DFT results

| formula | symmetry | system | theory | theoretical min. direct gap [eV] |
|---|---|---|---|---|
| Ti$_3$SrBa$_2$O$_9$ | Cmmm | +1.6% [100] uniaxial strain | LAK | 2.530 |